Cu at the Σ7 (321)[-111] symmetric tilt grain boundary in fcc Ir, substituting for Ir, 1.21 solute atoms per nm² by r2SCAN + Landauer transport (remark: this method missed its lab check on pure metals' clean boundaries; may not be converged) → specific resistance added to the clean boundary's 0.068 fΩ m², specific resistance 0.823 fΩ m², mean electron reflection probability 62.2 %, Landauer conductance per area 0.7562 ×10¹⁵ S/m²